| Compound | Symmetry | System | Theory | Remark | Result |
|---|---|---|---|---|---|
| β-Ga2O3 | C2/m | defect pair of a tin dopant on a gallium site and a zinc dopant on a gallium site, ground-state structure at each charge state q | HSE06 | its two charges lie on unlike sites or axes; not checked against measurements | (+/0) thermodynamic transition level above the valence band edge 0.56 eV; shift per unit pressure of the (+1/0) defect level measured from the valence band edge, ET − EV 0 meV/GPa; pressure derivative of the (+1/0) level depth below the conduction-band minimum 46 meV/GPa |
| α-Al2O3 | R-3c | Si on Al's site next to Zr on Al's site, in its lowest form at each charge | DD-r2SCAN | the pair may not be bound; its two charges lie on unlike sites or axes; not checked against measurements | (2+/0) thermodynamic transition level above the valence band edge 6.67 eV; shift per unit pressure of the (+2/0) defect level measured from the valence band edge, ET − EV 27 meV/GPa; pressure derivative of the (+2/0) level depth below the conduction-band minimum 24 meV/GPa |
| HfO2 | Pca21 | Si on Hf's site, net spin 0 μB at charge 0 and 1 μB at charge -1, in a metastable form at charge 0 | r2SCAN | this method missed its lab check | (0/-) thermodynamic transition level above the valence band edge 4.09 eV; (0/-) thermodynamic transition level below the conduction band edge 0.85 eV |
| 4H-SiC | - | defect pair of a boron dopant on a carbon site and a silicon-on-carbon antisite, ground-state structure at each charge state q | r2SCAN | not checked against measurements | (0/-) thermodynamic transition level above the valence band edge 1.16 eV; shift per unit pressure of the (0/-1) defect level measured from the valence band edge, ET − EV 9 meV/GPa; pressure derivative of the (0/-1) level depth below the conduction-band minimum -7 meV/GPa |
| wurtzite GaN | - | defect pair of a beryllium dopant on a gallium site and an iron dopant on a gallium site, ground-state structure at each charge state q | HSE06 | its two charges lie on unlike sites or axes; not checked against measurements | (+/0) thermodynamic transition level above the valence band edge 0.01 eV; shift per unit pressure of the (+1/0) defect level measured from the valence band edge, ET − EV 7 meV/GPa; pressure derivative of the (+1/0) level depth below the conduction-band minimum 31 meV/GPa |
| ferroelectric LiNbO3 | R3c | bromine dopant on an oxygen site | G0W0 from r2SCAN + r2SCAN relaxation energies | an unsure finite-size correction; the host's gap is unsure; not converged with the cell's size; not checked against measurements | (7+/5+) thermodynamic transition level above the valence band edge 1.02 eV |
| cubic La2O3 | Ia-3 | interstitial Ar | r2SCAN with HSE06 band edges | the carriers may be the host's own; a lower state may be missing; r2SCAN misplaces the host's 4f levels; a charge may not be stable; the host's gap may be too narrow; the carriers probably lie mostly on the host's atoms; the guest may have taken a host atom's site | (2+/0) thermodynamic transition level above the valence band edge 0.32 eV; (2+/0) thermodynamic transition level below the conduction band edge 4.60 eV |
| zinc-blende BP | F-43m | gadolinium dopant on a boron site | r2SCAN with HSE06 band edges | not converged with the cell's size; 4f levels left out | (+/0) thermodynamic transition level above the valence band edge 0.50 eV; (+/0) thermodynamic transition level below the conduction band edge 1.46 eV |
| 3R-MoS2 | R3m | lithium dopant on a molybdenum site | DD-RSH-CAM | a charge may not be stable | (2-/3-) thermodynamic transition level above the valence band edge 1.24 eV; (2-/3-) thermodynamic transition level below the conduction band edge 0.08 eV |
| InGaZnO4 | P2/m | defect pair of an aluminum dopant on a zinc site and a vacant gallium site, cation-ordered structure, total magnetic moment 1 μB for q = -1 and 0 μB for q = -2 | HSE06 | one charge is never the lowest (negative U); the same atoms are lower as another defect | (-/2-) thermodynamic transition level above the valence band edge 1.41 eV; (-/2-) thermodynamic transition level below the conduction band edge 1.61 eV |
| InAl7N8 | Cm | platinum interstitial, alloy with an ordered atomic arrangement | G0W0 from r2SCAN + r2SCAN relaxation energies | a lower state may be missing; spin-orbit coupling matters here, and is left out; less sure for a partly filled d or f shell; an unsure finite-size correction; the host's gap may be too narrow; not converged with the cell's size; not checked against measurements | (4+/2+) thermodynamic transition level above the valence band edge 0.50 eV; (2+/+) thermodynamic transition level above the valence band edge 1.08 eV |
| wurtzite CdSe | P6_3mc | platinum interstitial | HSE06 | a lower state may be missing; spin-orbit coupling matters here, and is left out; less sure for a partly filled d or f shell; a charge may not be stable; this method missed its lab check | (2+/+) thermodynamic transition level above the valence band edge 0.38 eV; (2+/+) thermodynamic transition level below the conduction band edge 1.21 eV; (+/0) thermodynamic transition level above the valence band edge 0.58 eV; (+/0) thermodynamic transition level below the conduction band edge 1.01 eV |
| α-quartz SiO2 | P3221 | F on O's site next to Mg on Si's site, in its lowest form at each charge | HSEsol | its two charges lie on unlike sites or axes; not checked against measurements | (0/-) thermodynamic transition level above the valence band edge 1.87 eV; shift per unit pressure of the (0/-1) defect level measured from the valence band edge, ET − EV 11 meV/GPa; pressure derivative of the (0/-1) level depth below the conduction-band minimum 93 meV/GPa |
| zinc-blende GaP | F-43m | vacancy of P, net spin 1 μB at charge 0 and 0 μB at charge -1 | HISS | one charge is never the lowest (negative U); this method missed its lab check | (0/-) thermodynamic transition level above the valence band edge 1.37 eV; (0/-) thermodynamic transition level below the conduction band edge 1.17 eV |
| diamond cubic Si | - | defect pair of a substitutional zinc atom and a sodium interstitial, overall spin moment 1 μB when the defect charge is 0, 0 μB when it is -1 | HISS | this method missed its lab check | (0/-) thermodynamic transition level above the valence band edge 0.46 eV; (0/-) thermodynamic transition level below the conduction band edge 0.96 eV |
| MgZn7Se8 | F-43m | zirconium dopant on a zinc site, alloy with ordered site occupancy, 4b crystallographic site with 4 adjacent selenium atoms, 2.47 Å away on average | r2SCAN with HSE06 band edges | less sure for a partly filled d or f shell; the host's gap may be too narrow | (2+/+) thermodynamic transition level above the valence band edge 1.43 eV; (2+/+) thermodynamic transition level below the conduction band edge 1.06 eV; (+/0) thermodynamic transition level above the valence band edge 2.20 eV; (+/0) thermodynamic transition level below the conduction band edge 0.29 eV |